First-principles data

With r2SCAN+SOC, we obtain for monoclinic europium dicarbide (EuC₂) [C2/c, No. 15] a density of states within about 0.2 eV of the Fermi level of 1.664 states/eV per atom, a largest spin moment on one atom of 6.333 μB and a largest orbital moment on one atom, in size of 0.468 μB.
With vdW-DF2, we obtain for AgCuAu3Sn3 [P3m1] (+3% biaxial strain in the (10-10) plane) a density of states within about 0.2 eV of the Fermi level of 0.355 states/eV per atom.
Calculations on monoclinic thiourea (CH₄N₂S) [P2₁/c, No. 14] with HSE06+BSE yield a binding energy of the lowest direct exciton of 2.431 eV, an energy of the lowest bright exciton of 4.663 eV and a refractive index at 589 nm with excitons of 1.796. Experimentally, it has a refractive index of 1.546 (at 589 nm, least principal value, 298 K).
With rVV10, we obtain for monoclinic C₂H₄Sb₄ [P2₁/c, No. 14] (under biaxial strain of +1% in the (010) plane) a volume of 18.7 Å³ per atom.
With rVV10, we obtain for rhombohedral Zr₂Fe₃Ni [R-3m, No. 166] (remark: not the ground state) a magnetic moment of 0.49 μB per atom.
With GGA-PBEsol, we obtain for tetragonal AgGa₂PSe₂ [I-4m2, No. 119] (remark: doubtful: the gap is so narrow that the bands may be inverted) an electron effective mass of 0.04 electron masses.
Calculations on C16H14IN3S2 [P1] (at 6 GPa) with HSE06+D3(BJ) yield a computed smallest direct gap of 3.330 eV.
With PET-OMAD-S (machine-learned potential), we obtain for MgPb2Sn2Se5 [R3m] a shear modulus (Hill average) of 24.42 GPa, a Young's modulus (Hill average) of 63.27 GPa, an elastic constant C11 of 78.53 GPa, an elastic constant C12 of 30.77 GPa, an elastic constant C13 of 42.70 GPa and an elastic constant C33 of 75.76 GPa.
Calculations on trigonal Sn₄TeS₇ [P3m1, No. 156] (under biaxial strain of -1.5% in the (0001) plane) with rVV10 yield a volume of 24.7 Å³ per atom.
Calculations on trigonal Zn₆SSe₄Te [P3m1, No. 156] with GGA-PBEsol yield a formation energy of -0.62 eV per atom.
Calculations on tetragonal Zr₂N₂O [I4/mmm, No. 139] (ε_biax = +3% in the (100) plane, all other strains zero) with HSE (remark: doubtful) yield a hole mass (harmonic mean over directions) of 0.737 m_e.
Calculations on tetragonal NaCuBi₂O₂Se₂ [P-4m2, No. 115] with TASK (remark: doubtful) yield a hole mass (harmonic mean over directions) of 1.026 m_e.